{"formula": "Pb2SnO3", "sg": "P21/m", "case": "sheet, 1 layer", "xc": "DFT (LDA)", "cleavage energy [J/m²]": 0.44}
{"formula": "GeBi2Se2Te2", "sg": "R3m, rhombohedral", "case": "free-standing 2D crystal, thickness 1 layer", "xc": "DFT (LDA)", "cleavage energy [J/m²]": 0.34}
{"formula": "epsilon-indium monoselenide", "case": "free-standing 2D crystal, N = 3 layers", "xc": "PET-OMat-S+D3(BJ) (machine-learned potential)", "cleavage energy [J/m²]": 0.32}
{"formula": "Hf2ZrS4Se2", "sg": "C2/m, monoclinic", "case": "free-standing 2D crystal, N = 2 layers", "xc": "PET-OMAD-S+D3(BJ) (machine-learned potential)", "cleavage energy [J/m²]": 0.72}
{"formula": "BiSb3Te6", "sg": "Cm, monoclinic", "case": "free-standing 2D crystal, thickness 1 layer", "xc": "PBE+D3(BJ)", "cleavage energy [J/m²]": 0.66}
{"formula": "BiSb3Se3Te3", "sg": "Cm, monoclinic", "case": "free-standing 2D crystal, N = 2 layers", "xc": "SevenNet-l3i5+D3(BJ) (machine-learned potential)", "cleavage energy [J/m²]": 0.41}
{"formula": "Ga3SeS2", "sg": "C2/m, monoclinic", "case": "free-standing 2D crystal, thickness 1 layer", "xc": "PBE+D3(BJ)", "cleavage energy [J/m²]": 0.29}
{"formula": "4H-tin(IV) sulfide", "case": "free-standing 2D crystal, N = 2 layers", "xc": "PBE+D3(BJ)", "cleavage energy [J/m²]": 0.33}
{"formula": "ordered Hf0.25Zr0.5Ti0.25S2", "sg": "Amm2, orthorhombic", "case": "free-standing 2D crystal, N = 2 layers", "xc": "PBE+D3(BJ)", "cleavage energy [J/m²]": 0.39}
{"formula": "Ta2PdS6", "sg": "C2/m, monoclinic", "case": "free-standing 2D crystal, N = 2 layers", "xc": "DFT (LDA)", "cleavage energy [J/m²]": 0.32}
{"formula": "InGaSe2", "sg": "Pm", "case": "sheet, 2 layers", "xc": "PBE+D3(BJ)", "cleavage energy [J/m²]": 0.31}
{"formula": "TlGa3Ge4Te4", "sg": "Cm, monoclinic", "case": "free-standing 2D crystal, thickness 1 layer", "xc": "PET-OMat-S+D3(BJ) (machine-learned potential)", "cleavage energy [J/m²]": 0.32}
{"formula": "ordered Sn0.5Ge0.5Bi2Te4", "sg": "C2/m, monoclinic", "case": "free-standing 2D crystal, N = 2 layers", "xc": "r²SCAN+rVV10", "cleavage energy [J/m²]": 0.30}
{"formula": "arsenic(III) telluride", "sg": "C2/m, monoclinic", "case": "free-standing 2D crystal, N = 2 layers", "xc": "CHGNet 0.3.0+D3(BJ) (machine-learned potential)", "cleavage energy [J/m²]": 0.60}
{"formula": "W2SSe3", "sg": "C2/m", "case": "sheet, 2 layers", "xc": "r²SCAN+D3(BJ)", "cleavage energy [J/m²]": 0.47}
{"formula": "hafnium ditelluride", "sg": "P-3m1, trigonal", "case": "free-standing 2D crystal, N = 3 layers", "xc": "PBE+D3(BJ)", "cleavage energy [J/m²]": 0.54}
{"formula": "Sb6SSe2Te6", "sg": "Cm", "case": "sheet, 1 layer", "xc": "PBE+D3(BJ)", "cleavage energy [J/m²]": 0.46}
{"formula": "CaH2O2", "sg": "P-3m1, trigonal", "case": "free-standing 2D crystal, thickness 1 layer", "xc": "PBEsol+D3(BJ)", "cleavage energy [J/m²]": 0.66}
{"formula": "SnSSe", "sg": "P3m1, trigonal", "case": "free-standing 2D crystal, N = 3 layers", "xc": "PBE+D3(BJ)", "cleavage energy [J/m²]": 0.35}
{"formula": "ordered Hf0.75Zr0.25S0.25Se1.75", "sg": "Cm, monoclinic", "case": "free-standing 2D crystal, thickness 1 layer", "xc": "PET-MAD-S 1.6+D3(BJ) (machine-learned potential)", "cleavage energy [J/m²]": 0.34}
{"formula": "α-PbO", "sg": "P4/nmm", "case": "sheet, 1 layer", "xc": "rev-vdW-DF2", "cleavage energy [J/m²]": 0.28}
{"formula": "TiSnSe4", "sg": "P2/m", "case": "sheet, 1 layer", "xc": "DFT (LDA)", "cleavage energy [J/m²]": 0.31}
{"formula": "HfPtS2Se2", "sg": "Pm, monoclinic", "case": "free-standing 2D crystal, N = 2 layers", "xc": "PBE+D3(BJ)", "cleavage energy [J/m²]": 0.51}
{"formula": "Bi2Te2S", "sg": "R3m, rhombohedral", "case": "free-standing 2D crystal, thickness 1 layer", "xc": "SevenNet-l3i5+D3(BJ) (machine-learned potential)", "cleavage energy [J/m²]": 0.44}